First-principles data

r2SCAN+U predicts that orthorhombic Ca1 O9 P2 Ti2 in Pnma has a calculated least direct gap of 1.14 eV.
HSE06 hybrid DFT predicts that orthorhombic Ag1 Ca1 Cl4 Na1 in Imma has a calculated least direct gap of 4.93 eV and a calculated band gap with spin-orbit coupling of 4.86 eV.
r2SCAN+rVV10 gives monoclinic In1 La1 S3 in P2_1/m a calculated least direct gap of 2.34 eV.
HSE06 hybrid DFT gives monoclinic B1 Na3 O7 Si1 V1 in P2_1/m a calculated least direct gap of 3.20 eV.
HSE06 hybrid DFT predicts that monoclinic S8 Tl1 V5 in Cm has a calculated least direct gap of 1.47 eV and a calculated band gap with spin-orbit coupling of 1.39 eV.
HSE06 hybrid DFT gives orthorhombic Cl1 F2 La1 in Cmcm a calculated least direct gap of 6.84 eV and a calculated band gap with spin-orbit coupling of 6.69 eV.
HSE06 hybrid DFT predicts that AgScW2O8 in P1 has a calculated least direct gap of 3.61 eV, a calculated band gap with spin-orbit coupling of 3.35 eV and a calculated least direct gap with spin-orbit coupling of 3.51 eV.
HSE06 hybrid DFT gives monoclinic Ni2 S4 Sr1 in P2_1/m a calculated least direct gap of 1.94 eV and a calculated band gap with spin-orbit coupling of 1.86 eV.
HSE06 hybrid DFT predicts that monoclinic Ag1 O8 V3 in P2_1/m has a calculated least direct gap of 2.11 eV and a calculated band gap with spin-orbit coupling of 2.04 eV.
HSE06 hybrid DFT predicts that monoclinic gallium(III) chloride in C2/m has a calculated least direct gap of 5.61 eV and a calculated band gap with spin-orbit coupling of 5.60 eV.
HSE06 hybrid DFT predicts that triclinic C14H12ClNO2S in P-1 has a calculated least direct gap of 4.09 eV and a calculated band gap with spin-orbit coupling of 3.97 eV.
HSE06 hybrid DFT gives cubic Fe4 N12 O1 P6 in I-43m a calculated least direct gap of 3.64 eV.
HSE06 hybrid DFT predicts that monoclinic CrI2·2H2O in C2/m has a calculated least direct gap of 2.59 eV and a calculated band gap with spin-orbit coupling of 2.42 eV.
HSE06 hybrid DFT gives monoclinic Br2 Cl2 In2 Pb1 in C2/m a calculated least direct gap of 2.41 eV, a calculated band gap with spin-orbit coupling of 2.06 eV and a calculated least direct gap with spin-orbit coupling of 2.18 eV.
GW (G0W0@r2SCAN) predicts that CaSi2B2O8 in P-1 has a calculated least direct gap of 10.16 eV, a quasiparticle weight at valence top of 0.82 and a quasiparticle weight at conduction bottom of 0.86.
HSE06 hybrid DFT predicts that monoclinic Br2 F1 Rb1 Sn1 in P2_1/m has a calculated least direct gap of 3.61 eV, a calculated band gap with spin-orbit coupling of 3.55 eV and a calculated least direct gap with spin-orbit coupling of 3.55 eV.
GW (G0W0@r2SCAN) gives Ti2RuPdSb2 in I-42d a calculated least direct gap of 1.07 eV, a quasiparticle weight at valence top of 0.71, a quasiparticle weight at conduction bottom of 0.70, a calculated band gap with spin-orbit coupling of 0.87 eV and a calculated least direct gap with spin-orbit coupling of 1.03 eV.
HSE06 hybrid DFT predicts that tetragonal C16H40CuN14 in I4/m has a calculated least direct gap of 3.22 eV.
HSE06 hybrid DFT predicts that ZnS2O7 in P-1 has a calculated least direct gap of 7.00 eV and a calculated band gap with spin-orbit coupling of 7.00 eV.
HSE06 hybrid DFT predicts that triclinic C9H13CuIN9S3 in P-1 has a calculated least direct gap of 2.48 eV, a calculated band gap with spin-orbit coupling of 2.47 eV and a calculated least direct gap with spin-orbit coupling of 2.47 eV.
HSE06 hybrid DFT gives RbTl2RuF8 in P2/m a calculated least direct gap of 1.15 eV.
r2SCAN+rVV10 gives Rb2PaU2S6 in C2/m a calculated least direct gap of 0.29 eV and a calculated band gap with spin-orbit coupling of 0.07 eV.
HSE06 hybrid DFT predicts that KBiCl6 in P1 has a calculated least direct gap of 3.09 eV, a calculated band gap with spin-orbit coupling of 2.81 eV and a calculated least direct gap with spin-orbit coupling of 2.94 eV.
HSE06 hybrid DFT predicts that NaYGe2Br8 in P-1 has a calculated least direct gap of 3.55 eV and a calculated band gap with spin-orbit coupling of 3.53 eV.
r2SCAN meta-GGA predicts that orthorhombic calcium thiosilicate in Fddd has a calculated least direct gap of 3.17 eV.
HSE06 hybrid DFT predicts that monoclinic Co2 O9 Rh1 Sr3 in C2 has a calculated least direct gap of 0.95 eV.
r2SCAN meta-GGA predicts that monoclinic Mg1 O6 Pb1 Si2 in C2/c has a calculated least direct gap of 4.39 eV and a calculated band gap with spin-orbit coupling of 4.02 eV.
HSE06 hybrid DFT predicts that orthorhombic Cl4 K1 Na3 in Cmmm has a calculated least direct gap of 6.44 eV and a calculated band gap with spin-orbit coupling of 6.40 eV.
HSE06 hybrid DFT gives monoclinic N2 O11 Sr2 Ti6 in Cm a calculated least direct gap of 3.44 eV and a calculated band gap with spin-orbit coupling of 3.16 eV.
r2SCAN+rVV10 predicts that monoclinic Ge2 Se3 Sn1 in P2_1/m has a calculated least direct gap of 0.30 eV and a calculated band gap with spin-orbit coupling of 0.23 eV.
r2SCAN+U gives monoclinic Br1 Cl4 Na1 U1 in C2/m a calculated least direct gap of 1.75 eV and a calculated band gap with spin-orbit coupling of 1.61 eV.
HSE06 hybrid DFT gives monoclinic Co1 Mg1 O6 Si2 in C2/c a calculated least direct gap of 4.53 eV.